amorphous form of InGaZnO4, In atom (bonded to 6 O; 3.82 Å from the defect) at an O vacancy holding two H (charge 0; as two H on metals; the missing O was bonded to 1 In, 1 Ga and 1 Zn; nearest metals Ga at 1.9 Å, Zn at 2.3 Å, In at 2.5 Å, Ga at 2.8 Å and Ga at 3.1 Å) | HSE06 on r²SCAN geometries (remark: such values missed their lab check, which had only other elements; a learned potential made the glass; includes a lasting rearrangement of the glass) | ¹¹⁵In quadrupole coupling C_Q (eQV_zz/h) -124 MHz